{"formula": "Sr2P2Se6", "sg": "P21/c", "case": "interstitial H", "xc": "the study of a defect (r2SCAN+rVV10, against HSE06's band edges)", "defect formation energy at mid-gap under the most favorable growth conditions [eV]": 1.88}
{"formula": "tantalum oxide dichloride(100)", "sg": "C2/m, No. 12", "xc": "r2SCAN+rVV10", "surface energy γ [J/m²]": 0.12}
{"formula": "Cl–Si(NH)–O–Si–NH2 dimer under +2% strain", "xc": "Quantum ESPRESSO (PBE, equivalent core)", "ΔEB(N 1s) [eV]": -0.04, "Si 2p CLS (right atom) [eV]": 1.51}
{"formula": "Si-doped AlGaN (81% Al, [Si] = 10^18 cm⁻³) grown at 1050 °C with Δμ(N) = −0.3 eV", "xc": "Our DFT code (r2SCAN, Freysoldt)", "remark": "the most electrons that any dose of the donor gives", "log10 doping limit (cm⁻³)": 16.80}
{"formula": "Al2O3: α-Al2O3 with 1 Hf, 2 O and 1 H added, and 1 Al removed, in charge state +2, structure 1b227a", "xc": "Our DFT code (PBEsol)", "E − E_initial [eV]": 0.51}
{"formula": "NaYCl4", "sg": "P2/c, No. 13", "xc": "r2SCAN+rVV10", "cell volume per atom [Å³/atom]": 26.6}
{"formula": "Si3O5(O2)", "sg": "P1", "xc": "DFT-r2SCAN", "density [g/cm3]": 2.45, "energy of cohesion [eV per atom]": 5.93}
{"formula": "Au3NbTe4", "sg": "P-43m, No. 215", "xc": "r2SCAN+rVV10", "magnetic moment per atom [Bohr magnetons per atom]": 0.00}
{"formula": "BiPtI", "sg": "P-3m1, No. 164", "xc": "r2SCAN+rVV10", "cell volume per atom [Å³/atom]": 28.7}
{"formula": "TiTeSe4", "sg": "Cmc2_1, No. 36", "xc": "optB86b-vdW", "E_form [eV per atom]": -0.58}
{"formula": "Th4CuAl7", "sg": "Fmm2, No. 42", "xc": "DFT-r2SCAN", "density [g/cm3]": 7.06, "decomposition energy (negative if stable) [meV per atom]": 12, "energy of cohesion [eV per atom]": 4.86, "electronic density of states at the Fermi level N(EF) [per eV per atom]": 0.41}
{"formula": "Rb3GdV2O8", "sg": "P-3m1, No. 164", "xc": "DFT-r2SCAN", "density [g/cm3]": 4.31, "decomposition energy (negative if stable) [meV per atom]": -27, "energy of cohesion [eV per atom]": 5.51}
{"formula": "GaSb with 10^18.85 beryllium dopant atoms per cubic centimetre, synthesized at 550 °C with the anion share set to 0.5", "xc": "Our DFT code (r2SCAN)", "remark": "in holes, at the solubility limit", "log10 doping limit (cm⁻³)": 20.25}
{"formula": "Bi2ThO4S(0001)", "sg": "R-3m, No. 166", "case": "against: water", "xc": "band alignment (HSE06, as a correction to r2SCAN+rVV10)", "CBM energy above the H⁺/H₂ level at pH 7 (HSE06) [eV]": 0.19, "VBM offset below the O₂/H₂O redox level at pH 7 (HSE06) [eV]": 1.62, "lower of the HSE06 driving forces for hydrogen and oxygen evolution at pH 7 [eV]": 0.19}
{"formula": "ZrTc2Sb", "sg": "Fm-3m", "xc": "DFT-r2SCAN", "cell volume per atom [Å³/atom]": 17.0}
{"formula": "CsBaInTe3", "sg": "Cmcm, No. 63", "xc": "r2SCAN+rVV10", "E_form [eV per atom]": -1.27}